- L12 TiCo3: GGA-PBE density of states within about 0.2 eV of the Fermi energy 1.118 states/eV per atom, mean Fermi velocity ⟨vF⟩ 2.433 10⁵ m/s, electron spin polarization in an energy window around EF -75.21 %, largest on-site spin moment 1.098 Bohr magnetons
- PtAl3 (R-3m, rhombohedral), in the unit cell of NiAl3: GGA-PBE density of states within about 0.2 eV of the Fermi energy 0.312 states/eV per atom, mean Fermi velocity ⟨vF⟩ 7.575 10⁵ m/s
- WNbS2Se2 (P-6m2): GFN1-xTB (tight binding) density of states within about 0.2 eV of the Fermi energy 0.821 states/eV per atom, Hill-averaged shear modulus GH 12.69 GPa, E_VRH 35.10 GPa, C11 79.86 GPa, C12 59.08 GPa, C13 21.76 GPa
- Sn2Al5 (I4/mmm): AM05 density of states within about 0.2 eV of the Fermi energy 0.441 states/eV per atom
- WTiO4 (Cmmm, orthorhombic), uniaxial strain ε = -1% along [001]: GGA-PBEsol density of states within about 0.2 eV of the Fermi energy 0.580 states/eV per atom, energy relative to the unstrained structure 1.092 meV/atom, uniaxial stress σ (positive in tension) -3.072 GPa
- AuO2 (Cmcm, orthorhombic), biaxial ε∥ = +1.5%, (001) plane: LDA density of states within about 0.2 eV of the Fermi energy 0.751 states/eV per atom
- WTiS3Te (P3m1): LDA density of states within about 0.2 eV of the Fermi energy 0.614 states/eV per atom
- Pt3PdGe2Si2 (Pm, monoclinic): r²SCAN density of states within about 0.2 eV of the Fermi energy 0.236 states/eV per atom
- beta-NiAl, uniaxial strain ε = -1% along [110]: GGA-PBE density of states within about 0.2 eV of the Fermi energy 0.424 states/eV per atom, mean Fermi velocity ⟨vF⟩ 6.901 10⁵ m/s, energy relative to the unstrained structure 0.950 meV/atom, uniaxial stress σ (positive in tension) -2.266 GPa
- η2-AlCu, biaxial ε∥ = +2.4%, (001) plane: rev-vdW-DF2 density of states within about 0.2 eV of the Fermi energy 0.213 states/eV per atom
- PdTeSe (C2/m), +0.75% uniaxial strain along [010]: GGA-PBE density of states within about 0.2 eV of the Fermi energy 0.459 states/eV per atom, energy relative to the unstrained structure 0.297 meV/atom, uniaxial stress σ (positive in tension) 0.562 GPa
- Sc2SeTe2 (R-3m, rhombohedral): PBE+D3(BJ) density of states within about 0.2 eV of the Fermi energy 0.116 states/eV per atom